Computed values

r²SCAN run on uranium vanadium boride UVB₄ (Pbam) (remark: the crystal is unstable) finished: negative of the reaction energy with ice = 2.72 eV per molecule
r²SCAN run on uranium copper phosphide UCu₂P₂ (P-3m1) finished: negative of the reaction energy with ice = 0.83 eV per molecule